{"compound": "Sr3CaTi4O12", "space_group": "Pm", "system": "(121) face", "method": "r2SCAN", "specific surface energy [J/m2]": 1.25}
{"compound": "Zr2RuGa3", "space_group": "P63/mmc", "system": "(20-21) face", "method": "r2SCAN", "specific surface energy [J/m2]": 1.66}
{"compound": "TiV2WSb4O20", "space_group": "P2", "system": "(011) face", "method": "r²SCAN+rVV10", "specific surface energy [J/m2]": 0.69}
{"compound": "Al2SnTe", "space_group": "I-42d", "system": "(100) surface", "method": "r2SCAN", "specific surface energy [J/m2]": 0.58}